Calculated properties

| Crystal | Space group | System | Functional | Remark | Density of states N(E) averaged over approximately EF ± 0.4 eV [states/eV per atom] |
|---|---|---|---|---|---|
| NiNb4As | P4/mcc, no. 124 | - | HSE12 | - | 0.507 |
| InCu2Ni | P4/mmm, no. 123 | neutral nickel-on-copper antisite, 32-atom cell | HSE06 hybrid DFT | - | 0.344 |
| Ru3NbSi2 | P4/mmm, no. 123 | - | r2SCAN meta-GGA | doubtful | 0.500 |
| YNiAu | P21/c | In substituting for Au, 1 in 8 | HISS | - | 0.457 |
| RuCaO3 | P6_322, no. 182 | indium dopant on a calcium site, 1 in 6 | r2SCAN meta-GGA | - | 0.540 |
| PtNb2Zr | Ama2, no. 40 | - | DFT (PBEsol) | - | 0.805 |
| SrGe2P2 | R-3m, no. 166 | carbon dopant on a phosphorus site, 1 in 14 | rVV10 | - | 0.123 |
| Y2InGaAl4 | P4/mmm | - | AM05 | - | 0.349 |
| ZrV4Mo | F-43m | Nb substituting for V, 1 in 16 | DFT (PBEsol) | - | 1.210 |
| Ba3Sc2NbO9 | P-3m1 | neutral H interstitial, 30-atom cell | BEEF-vdW | - | 0.447 |
| Ga2Mo2C | P6_3/mmc, no. 194 | tin dopant on a gallium site, 1 in 16 | r2SCAN meta-GGA | - | 0.396 |
| Pt2Sn3 | P63/mmc | Lu substituting for Sn (10-fold site), 16.7% Lu | mBEEF | - | 0.269 |